| Formula | Space group | Case | Theory | Remark | Result |
|---|---|---|---|---|---|
| molybdenite (MoS2) | #194 | Cl substituting for S paired with Ti substituting for Mo (Cl(S)–Ti(Mo)), 2H polytype, at the measured lattice, charge -1, atom: Cl with 1 Ti at 2.47 Å, 2 Mo at 2.47 Å and 2 S at 3.12 to 3.18 Å, part of the defect | r2SCAN ΔSCF | such values missed their lab check, which had only other elements | ΔE_B(Cl 2p) relative to Cl_S (q = +1) -1.13 eV; initial-state contribution to the Cl 2p core-level shift relative to substitutional Cl on the S site in charge state +1 -1.24 eV; core-hole screening contribution to the Cl 2p binding-energy shift with respect to substitutional Cl_S with charge +1 0.11 eV |
| 4H-SiC | #186 | B substituting for C paired with Cl substituting for C (B(C)–Cl(C)), 4H polytype, charge -2, on the C site with 4 Si at 1.88 to 1.90 Å and the C site with 4 Si at 1.89 Å, atom: Cl with 4 Si at 2.17 to 2.62 Å, part of the defect | PBEsol ΔSCF on r2SCAN geometries | such values missed their lab check, which had only other elements | ΔE_B(Cl 2p) relative to Cl_C (q = +3) -2.89 eV |